Simulation summary

Ca2TaNbO4F2 in Pm | r2SCAN meta-GGA | magnetization M 0.00 μB per atom
BaGe2O5 (barium digermanate) in Cmce | r2SCAN meta-GGA | magnetization M 0.00 μB per atom
V4NiB4 in C2/m | r2SCAN meta-GGA | magnetization M 0.00 μB per atom
Lu7ThV5Re2OsB32 in Pm | r2SCAN meta-GGA | magnetization M 0.00 μB per atom
Cs3Sc(BO3)2 in P2_1/c | r2SCAN meta-GGA | magnetization M 0.00 μB per atom
MgNiSi in Pnma | r2SCAN meta-GGA | magnetization M 0.00 μB per atom
Zr2Cl3 in P-3m1 | r²SCAN+rVV10 | magnetization M 0.00 μB per atom
MoPO4 in Cmcm | r²SCAN+U | magnetization M 0.00 μB per atom
K2NiF4-type barium orthostannate | HSE06 hybrid DFT | magnetization M 0.00 μB per atom
Na3BaNiBi5 in P4/nmm | r²SCAN+rVV10 | magnetization M 0.00 μB per atom
SrZn2Al2Ge2 in R-3m | r2SCAN meta-GGA | magnetization M 0.00 μB per atom
PbTi2GeO6 in R3 | r2SCAN meta-GGA | magnetization M 0.00 μB per atom
SiO2 (silica) in P2_1 | r2SCAN meta-GGA | magnetization M 0.33 μB per atom
SrCaTa2Nb2O12 in P-3 | r²SCANh | magnetization M 0.00 μB per atom
(NO)(PF6) (nitrosonium hexafluorophosphate) in P1 | r²SCAN+rVV10 | magnetization M 0.00 μB per atom
Tm26S33 in Cm | r2SCAN meta-GGA (remark: 4f moments left out) | magnetization M 0.00 μB per atom
La3AlTiTe7 in P6_3 | r2SCAN meta-GGA (remark: the magnetic order is undecided) | magnetization M 0.17 μB per atom
Rh4Si5Se3 in P1 | r²SCAN+rVV10 | magnetization M 0.00 μB per atom
AcHgIn in P6_3mc | r²SCAN+rVV10 | magnetization M 0.00 μB per atom
ReOs6Ir in Pmm2 | r2SCAN meta-GGA | magnetization M 0.00 μB per atom
Sr3SnI2 in C2/m | r²SCAN+rVV10 | magnetization M 0.00 μB per atom
ScAsS4 in P-1 | HSE06 hybrid DFT | magnetization M 0.00 μB per atom
OsTc7N4 in P6_3/mmc | r2SCAN meta-GGA | magnetization M 0.00 μB per atom
SrIn2As2 in P6_3/mmc | r2SCAN meta-GGA | magnetization M 0.00 μB per atom
BaPt5Si in P4/mmm | DFT (PBEsol) | magnetization M 0.00 μB per atom
BS (boron monosulfide) in P-3m1 | optB86b-vdW | magnetization M 0.00 μB per atom
Li2CdSi in F-43m | r²SCAN+rVV10 | magnetization M 0.00 μB per atom
BaSiF6 (barium fluorosilicate) in R-3 | r2SCAN meta-GGA | magnetization M 0.00 μB per atom
Ti8C3N5 in R-3m | r2SCAN meta-GGA | magnetization M 0.00 μB per atom
La4Ir6O19 in I23 | DFT (PBEsol) (remark: the magnetic order is undecided) | magnetization M 0.02 μB per atom
BiO(IO3) in Pca21 | r²SCAN+rVV10 | magnetization M 0.00 μB per atom
SrLaTi2O5N in Pc | HSEsol | magnetization M 0.00 μB per atom